According to transition-state theory on r2SCAN+rVV10 with PBEsol's prefactor, an adsorbed Mg monomer at a type-B step (triangular microfacet) on Ru(0001) (remark: this method missed its lab check on barriers; the slab's magnetism may be an artefact; only a scale, as the barrier is under 3 kT) has a terrace diffusion hop rate per path at 25 °C of 1.5e+11 s⁻¹, a terrace diffusion hop rate per path at 100 °C of 2.6e+11 s⁻¹, a terrace diffusion hop rate per path at 250 °C of 4.9e+11 s⁻¹ and a terrace diffusion hop rate per path at 400 °C of 6.9e+11 s⁻¹.
At the r2SCAN level, ZnO in P63mc (wurtzite structure, under a constant hydrostatic pressure of 8 GPa) shows a cell parameter a of 3.189 Å and a unit-cell edge length c of 5.132 Å.
At the DD-r2SCAN level, the S(Ge)-B(Ge) associate in Ge (lowest-energy configuration for each charge state) shows an E(+1/0) - E_VBM of 0.33 eV, a pressure coefficient of the (+1/0) charge transition level with respect to the valence band edge of -29 meV/GPa and a pressure coefficient of the energy separation from the (+1/0) level up to the CBM of 77 meV/GPa.
According to transition-state theory on r2SCAN+rVV10, the reaction CBr4(g) → CBr3* + Br* (dissociative adsorption; CBr3 goes to the P atom and Br to the In atom) at two top atoms that face each other across a trough (bare In and bare P) on bare InP(110) surface (1.47 nm² supercell) (remark: this method missed its lab check on barriers) has a log10 of the gas-surface reaction rate in s⁻¹ per free site at a reactant gas pressure of 1 Torr and 400 °C of 3.5, a log10 of the gas-surface reaction rate in s⁻¹ per free site at a reactant gas pressure of 1 Torr and 550 °C of 3.3, a log10 of the gas-surface reaction rate in s⁻¹ per free site at a reactant gas pressure of 1 Torr and 700 °C of 3.3, a log10[k(400 °C)/s⁻¹], starting from the adsorbed state of 9.9, a log10[k(550 °C)/s⁻¹], starting from the adsorbed state of 10.6 and a log10[k(700 °C)/s⁻¹], starting from the adsorbed state of 11.1.